Simulation summary

The point defect Al_{Ge} in tungsten digermanide [I4/mmm, tetragonal] (1 in every 18 substituted) was studied in revTPSS (remark: doubtful: it includes the strain energy of another functional's geometry), where its ΔE_sub equals -0.38 eV.
a (001)-oriented orthorhombic lithium magnesium nitride surface (7.5 Å thick) was studied in GGA-PBEsol, where its surface formation energy equals 1.90 J m⁻².
A 2D sheet of tungsten diselenide was studied in HSE, where its calculated bandgap equals 2.00 eV.
Within WC, the neutral point defect Vac_{Sn} in cadmium metastannate [C2/m, monoclinic] (30 atoms per supercell, pure elements as reference) (remark: doubtful: it includes the strain energy of another functional's geometry) is found to have a formation energy of 10.23 eV.
Within PET-OMat-S (machine-learned potential), a (001)-oriented W2MoSi6 surface [C222, orthorhombic] (6.6 Å thick) is found to have a surface formation energy of 1.81 J m⁻².
Within GGA-PBE, the neutral point defect Vac_{Ga} (site 4 of 5) in Ga5AlN6 [Cm, monoclinic] (supercell size: 24 atoms) (remark: doubtful) is found to have a net μ_spin per cell of 2.999 μ_B.
The (10-10) surface of Nb2C [P-3m1] (5.4 Å film) was studied in GGA-PBEsol, where its surface formation energy equals 3.34 J m⁻².
Within GGA-PBEsol, the neutral point defect Ge_{Si} (next to 1 Ge and 3 Si) in SiGe [R3m, rhombohedral] (+2.4% biaxial strain in the (0001) plane (cubic {111}), 32-atom supercell) is found to have a mean outward displacement of first-shell atoms from the defect site of 0.041 Å and a largest displacement of a host atom of 0.041 Å.
Experiment gives bulk Sc2O3 (Ia-3) a band gap of 5.7 eV. Within GGA-PBE, a (11-20)-oriented scandium oxide surface [R-3, rhombohedral] (8.1 Å thick) is found to have a calculated minimum direct energy gap of 3.683 eV.
The (110) surface of Li2PdGa [F-43m] (10.6 Å film) was studied in GGA-PBEsol, where its N(E) within ~0.2 eV of EF equals 0.348 states/eV per atom.
Within optB88-vdW, a (010)-oriented Mn2Fe3 surface [Fmmm, orthorhombic] (3.9 Å thick) (remark: doubtful: it includes the strain energy of another functional's geometry) is found to have a surface formation energy of 2.80 J m⁻².
S substituting for O in O3-NaCrO2 [R-3m] (1 in 14) was studied in GGA-PBEsol (remark: not the ground state), where its net μ_spin per cell equals 21 μ_B and its largest atomic spin magnetic moment equals 2.413 μ_B.
Within rigid-ion Morse (force field), SrCoO2 [P3121] is found to have a compression modulus of 78 GPa.
a (11-20)-oriented InGaAs2 surface [P3m1, trigonal] (8.4 Å thick) was studied in r²SCAN, where its electron affinity (EA) equals 3.94 eV.
Within MACE-MPA-0 (machine-learned potential), W2MoTeO12 [P1, triclinic] (remark: doubtful: the cell and its end members may not have kept one structure) is found to have a ΔE_mix vs. P21 WMoO6 and P21 WTeO6 of -3.683 meV per atom.
Measurements on bulk Sn (α, Fd-3m) find a band gap of 0.0 eV (0 K). a (110)-oriented α-tin surface (d_slab = 11.8 Å, hydrogen termination) was studied in GGA-PBE (remark: doubtful: the gap is so narrow that the bands may be crossed or inverted), where its calculated minimum direct energy gap equals 0.077 eV.
a (11-20)-oriented MgHgZnS3 surface [P3m1, trigonal] (7.9 Å thick) was studied in LDA, where its electron affinity (EA) equals 4.51 eV.
Si7Ge [P-43m] was studied in HSE, where its calculated bandgap equals 0.97 eV.
Within LDA, a neutral Ti vacancy in Ti2CN [R-3m] (28-atom cell, from the pure elements) is found to have a formation energy of 6.44 eV.
a (010)-oriented InSn surface [C2/m, monoclinic] (10.2 Å thick) was studied in WC, where its work function Φ equals 3.87 eV.
Within GGA-PBE, the (100) surface of LiBeAs [P4/nmm] (11.3 Å film) is found to have a ⟨dNN⟩ of 2.383 Å, a distance between the top and bottom atomic planes of the slab of 9.504 Å and a shortest interatomic distance of 2.189 Å.
Within HSE06@PBE, a 2D sheet of Ga2SeS [R3m, rhombohedral] (1-layer slab) (remark: doubtful) is found to have an ionization potential of 6.72 eV.
Within GGA-PBEsol, a (10-10)-oriented RbZnBr3 surface [P63/mmc, hexagonal] (19.1 Å thick) is found to have a surface formation energy of 0.09 J m⁻².
Within r²SCAN, a (11-20)-oriented GaAl3As3Bi surface [R3m, rhombohedral] (4.1 Å thick) is found to have a surface formation energy of 0.50 J m⁻².
Within GGA-PBEsol, the neutral point defect Pd_{Al} in B2 AlPd [Pm-3m, cubic] (Al-rich environment, 32 atoms per supercell) is found to have a formation energy of 2.45 eV.
Within GGA-PBEsol, the (11-20) surface of Ga5As4Sb [R3m] (6.1 Å film) is found to have an ionization potential of 4.92 eV.
Within PBE+D3(BJ), the neutral point defect Vac_{Ge} (site 3 of 3) in Si2CGe [Cm, monoclinic] (supercell size: 36 atoms) is found to have a N(E) within ~0.4 eV of EF of 0.157 states/eV per atom.
Within GGA-PBEsol, the neutral point defect Vac_{Tl} in YbTlSSe [R3m, rhombohedral] (supercell size: 28 atoms) is found to have a N(E) within ~0.4 eV of EF of 1.443 states/eV per atom.
Within GGA-PBE, InGaTe2 [R-3m, rhombohedral] is found to have a N(E) within ~0.2 eV of EF of 0.427 states/eV per atom and a mean carrier speed at the Fermi energy of 9.167 10⁵ m/s.
A 2D sheet of AsSbSTe2 (at an in-plane biaxial strain of +1.6%) was studied in PBE+D3 (remark: doubtful), where its electron affinity (EA) equals 4.90 eV.
Within r²SCAN, the point defect Sn_{Al} in tetragonal Pt3Al [P4/mbm, tetragonal] (25% Sn substitution) (remark: doubtful: the average over energy may be far from the value at the Fermi level itself, and can even change the other way) is found to have a N(E) within ~0.4 eV of EF of 0.492 states/eV per atom.
Al2Ga2AsPSb2 [Pm, monoclinic] was studied in GGA-PBE, where its unit cell dimension a equals 7.256 Å, its b equals 4.189 Å and its unit-cell parameter c equals 7.271 Å.